Calculated properties

According to PET-MAD corrected by r2SCAN, by classical dynamics, tetragonal scheelite BiVO4 (I41/a) (element: O, temperature: 1200, vacancies: 2) has an activation energy of oxygen self-diffusion with 2% vacancies on the oxygen sublattice from molecular dynamics with a DFT-corrected interatomic potential of 1.06 eV. At the PET-MAD corrected by r2SCAN, by classical dynamics level, tetragonal YBi₃O₆ (No. 121) (element: O, temperature: 1200, vacancies: 2) (remark: from a line fitted to a curved Arrhenius plot) shows an activation energy of oxygen self-diffusion with 2% vacancies on the oxygen sublattice from molecular dynamics with a DFT-corrected interatomic potential of 1.12 eV. At the PET-OMat corrected by r2SCAN, by classical dynamics level, Ba2BiRuO6 (P63/mmc) shows an activation energy of oxygen self-diffusion with 2% vacancies on the oxygen sublattice from molecular dynamics with a DFT-corrected interatomic potential of 0.56 eV, a log10 of the O tracer diffusion coefficient (or its upper bound) at 1200 K with 2% O vacancies, from MD with a DFT-corrected potential of -6.67 cm²/s and a log O-ion conductivity (or upper bound) at 1200 K with 2% O vacancies of -1.37 log₁₀ of S/cm. At the PET-MAD corrected by r2SCAN, by classical dynamics level, hexagonal lanthanum oxide (element: O, temperature: 1200, vacancies: 2) (remark: from a line fitted to a curved Arrhenius plot) shows an activation energy of oxygen self-diffusion with 2% vacancies on the oxygen sublattice from molecular dynamics with a DFT-corrected interatomic potential of 0.53 eV. At the PET-MAD corrected by r2SCAN+U, by classical dynamics level, trigonal BaCdO₂ (No. 152) (element: O, temperature: 1200, vacancies: 2) (remark: from a line fitted to a curved Arrhenius plot) shows an activation energy of oxygen self-diffusion with 2% vacancies on the oxygen sublattice from molecular dynamics with a DFT-corrected interatomic potential of 1.32 eV.